Computed values

PET-OMAD-S (machine-learned potential) predicts that hexagonal Al<sub>3</sub>Pd<sub>2</sub>Y in P6/mmm, no. 191 has a softest optical mode frequency at q = 0 (negative if unstable) of 104.0 1/cm.

rVV10 predicts that C8H6Te2 in P21/c has a softest optical mode frequency at q = 0 (negative if unstable) of 29.68 1/cm.

PET-MAD-S 1.6 (machine-learned potential) predicts that VMoSi3C5 in P3m1 has a softest optical mode frequency at q = 0 (negative if unstable) of 92.98 1/cm.

PBEsol+D3 gives CO2 in P42/mnm (at 0.5 GPa) a softest optical mode frequency at q = 0 (negative if unstable) of 105.9 1/cm.

DFT (PBEsol) gives trigonal Al<sub>2</sub>AsP in P3m1, no. 156 a softest optical mode frequency at q = 0 (negative if unstable) of 59.81 1/cm.

DFT (PBEsol) predicts that hexagonal Ag<sub>3</sub>Al<sub>2</sub>Ta in P6<sub>3</sub>/mmc, no. 194 has a softest optical mode frequency at q = 0 (negative if unstable) of 39.23 1/cm.

MACE-MPA-0 (machine-learned potential) predicts that orthorhombic Cu<sub>2</sub>PbS<sub>2</sub>Te in Imm2, no. 44 (remark: doubtful: it relaxed to a cell whose proportions differ from the given one's by over 8%) has a softest optical mode frequency at q = 0 (negative if unstable) of 30.72 1/cm.

GFN1-xTB (tight binding) gives fluorite-type nickel disilicide ((001) plane strained biaxially by +1.5%, remaining dimensions unchanged) a softest optical mode frequency at q = 0 (negative if unstable) of 154.8 1/cm.